Simulation summary

HSE06, on the structure from r²SCAN, of the electrons alone, at long wavelengths gives Hf2Ti3GeO12 [P-1, No. 2] a refractive index n (HSE06) of 2.230 and a HSE06 birefringence of 0.121.

HSE06, on the structure from B3LYP, of the electrons alone, at long wavelengths gives TiO2 [C2/m, No. 12] a refractive index n (HSE06) of 1.979 and a HSE06 birefringence of 0.543. In experiments on TiO2 (phase not stated), the refractive index is 2.71. In experiments on TiO2 (rutile, P42/mnm), the size of the birefringence is 0.287 (at 589 nm).

HSE06, on the structure from r²SCAN+rVV10, of the electrons alone, at long wavelengths predicts that LiVS2 [P63/mmc, No. 194] has a refractive index n (HSE06) of 3.154 and a HSE06 birefringence of 0.950.

HSE06, on the structure from r²SCAN+rVV10, of the electrons alone, at long wavelengths gives Co2AlRh3S8 [R-3m] a refractive index n (HSE06) of 3.197 and a HSE06 birefringence of 0.102.

HSE06, on the structure from r²SCAN+rVV10, of the electrons alone, at long wavelengths gives PbGeTe2 [R3m, No. 160] a refractive index n (HSE06) of 5.265 and a HSE06 birefringence of 0.148.

HSE06, on the structure from r²SCANh, of the electrons alone, at long wavelengths gives KHI2 [P21/m] a refractive index n (HSE06) of 1.723 and a HSE06 birefringence of 0.416.

HSE06, on the structure from r²SCAN, of the electrons alone, at long wavelengths predicts that LiLuF4 [I41/amd, No. 141] has a refractive index n (HSE06) of 1.447 and a HSE06 birefringence of 0.019. When LiLuF4 (I41/a) is measured, the refractive index is 1.49 (single crystal, at 1000 nm, along c).

HSE06, on the structure from r²SCAN, of the electrons alone, at long wavelengths predicts that KTlRe2O8 [I-4, No. 82] has a refractive index n (HSE06) of 1.736 and a HSE06 birefringence of 0.002.

HSE06, on the structure from r²SCANh, of the electrons alone, at long wavelengths gives BaIn2O4 [Pna21, No. 33] a refractive index n (HSE06) of 1.865 and a HSE06 birefringence of 0.050.

HSE06, on the structure from r²SCAN+U, of the electrons alone, at long wavelengths gives Cu2MgTiO4 [P2/m] a refractive index n (HSE06) of 2.326 and a HSE06 birefringence of 0.178.

HSE06, on the structure from r²SCANh, of the electrons alone, at long wavelengths predicts that HgTiO3 [R-3, No. 148] has a refractive index n (HSE06) of 2.365 and a HSE06 birefringence of 0.061.

HSE06, on the structure from r²SCAN0, of the electrons alone, at long wavelengths predicts that Cs2HfF6 [P-3m1, No. 164] has a refractive index n (HSE06) of 1.477 and a HSE06 birefringence of 0.022.

HSE06, on the structure from r²SCANh, of the electrons alone, at long wavelengths gives HP-Bi2O3 [P31c] a refractive index n (HSE06) of 2.439 and a HSE06 birefringence of 0.038. When Bi2O3 (monoclinic, P21/c) is measured, the refractive index is 2.45 (at 589 nm, only one index listed).

HSE06, on the structure from r²SCANh, of the electrons alone, at long wavelengths predicts that YTiTaO6 [P3] has a refractive index n (HSE06) of 2.066 and a HSE06 birefringence of 0.240.

HSE06, on the structure from PBE0, of the electrons alone, at long wavelengths predicts that Lu4HfO8 [Cmc21, No. 36] has a refractive index n (HSE06) of 1.830 and a HSE06 birefringence of 0.037.

HSE06, on the structure from r²SCAN+rVV10, of the electrons alone, at long wavelengths predicts that MoB2S4 [P-6m2, No. 187] has a refractive index n (HSE06) of 2.842 and a HSE06 birefringence of 1.024.